| compound | system | method | remark | result |
|---|---|---|---|---|
| bare TiN(100) | reaction RuCpEt(CO)2 → Ru(C5H5)Et(CO)* + CO* (RuCpEt(CO)2 = dicarbonyl(cyclopentadienyl)(ethyl)ruthenium) at a full inhibitor layer of butanethiol (bound by BuSH → C4H9S* + ½ H2; 5.6 per nm²), less one molecule per cell,, 1.78 nm² cell | optB88-vdW//r2SCAN+rVV10 | not checked against measurements; a higher saddle may lie on the way; a spectator ligand has slipped on or left its metal; an unconfirmed saddle; the inhibitors move aside, over an unknown barrier; the reference layer relaxed to a lower form | ΔE‡ relative to the separated reactants 2.32 eV; transition-state destabilization by the inhibitor (positive if raised), inhibited minus uninhibited surface at their respective best sites 2.82 eV |
| pristine W(110) | reaction MoO2(acac)2 → C10H13MoO6* + H* (by C-H scission; MoO2(acac)2 = bis(acetylacetonato)dioxomolybdenum) at a full inhibitor layer of aniline (bound by aniline → C6H6N* + ½ H2; 2.7 per nm²), less one molecule per cell,, supercell area of 1.48 nm² | r2SCAN+rVV10 | not checked against measurements | ΔE‡ relative to the separated reactants -4.11 eV; activation barrier relative to the adsorbed state 0.81 eV; transition-state destabilization by the inhibitor (positive if raised), inhibited minus uninhibited surface at their respective best sites 2.19 eV; reaction energy with the products still adsorbed, referenced to the separated reactants -4.84 eV |
| amorphous HfO2 with 6.7×10¹⁴ OH/cm² | reaction O-H* + LaCp3 → O-La(C5H5)2* + CpH (LaCp3 = tris(cyclopentadienyl)lanthanum) at a full inhibitor layer of aniline (bound by aniline + OH* → C6H6N* + H2O; 4.2 per nm²), less one molecule per cell,, supercell area of 1.19 nm² | ωB97M-V//r2SCAN+rVV10 | not checked against measurements; a surface atom is drawn up, over an unknown barrier; an unconfirmed saddle; one patch of a glass that a learned potential made | ΔE‡ relative to the separated reactants 1.08 eV; activation barrier relative to the adsorbed state 2.46 eV; transition-state destabilization by the inhibitor (positive if raised), inhibited minus uninhibited surface at their respective best sites 2.21 eV |
| amorphous SiO2 with 4.1×10¹⁴ OH/cm² | reaction O-[C10H23Si]* + MoO2Cl2 → O-MoOCl2(O[C10H23Si])* at a full inhibitor layer of (dimethylamino)dimethyl(octyl)silane (bound by SiMe2(nOct)(NMe2) + H* → SiC10H23* + C2H7N; 2.8 per nm²), supercell area of 1.45 nm² | ωB97M-V//r2SCAN+rVV10 | not checked against measurements; an unconfirmed saddle; one patch of a glass that a learned potential made; the slab has a lower form | ΔE‡ relative to the separated reactants 1.30 eV; activation barrier relative to the adsorbed state 2.03 eV |